PBEsol predicts that CsKBr2 (space group R-3m) has a static k value of 5.7.
PBEsol gives SrCa2P2 (strontium calcium phosphide) (space group P-3m1, no. 164) a c13 of 31.48 GPa, a c33 of 49.02 GPa, a c44 of 35.76 GPa, a VRH Poisson's ratio of 0.269, an aggregate compressional wave velocity VP of 5.231 km s⁻¹ and a polycrystalline shear wave velocity of 2.941 km s⁻¹.
r²SCAN gives La2NiSi3 (space group Pmm2) (remark: doubtful) an e-ph coupling constant of 0.375.
LDA gives VHfWC3 (vanadium hafnium tungsten carbide) (space group P-3m1, no. 164) (remark: doubtful: it includes the strain energy of another functional's geometry) a ΔHf of -0.45 eV per atom.
PBEsol gives Y2SeH4 (space group R-3m, no. 166) an average electron effective mass of 0.51 mₑ.
r²SCAN-L predicts that TiPt3 intermetallic (space group I4/mmm, no. 139) has a computed E_gap of 0.00 eV.
r²SCAN gives SrNiCuSi (strontium nickel copper silicide) (space group P6_3mc, no. 186) a DOS near EF (about ±0.2 eV) of 0.421 states/eV per atom.
PBEsol predicts that Rb3ClI2 (space group P-3m1, no. 164) has a directional harmonic mean hole mass ⟨1/mh*⟩⁻¹ of 1.308 mₑ, a Voigt–Reuss–Hill shear modulus of 6.11 GPa, an isotropic Young's modulus in the Voigt–Reuss–Hill (VRH) scheme of 15.75 GPa, a c11 of 19.89 GPa and a c12 of 7.16 GPa.